Computed values

Calculations on SnCr8 (I4/mmm, No. 139) with vdW-DF3-opt1 yield a calculated energy band gap of 0.00 eV. With evGW0@r2SCAN, we obtain for ordered Hf0.25Zr0.5Ti0.25O2 (C222, No. 21) a calculated energy band gap of 5.46 eV. With TASK, we obtain for the (010) surface of HgSbTeI (Cm) (6.4 Å film) a calculated energy band gap of 1.34 eV. With r2SCAN meta-GGA, we obtain for the (100) surface of Sr2RuCuO6 (I4/m) (10.5 Å film) a calculated energy band gap of 0.00 eV.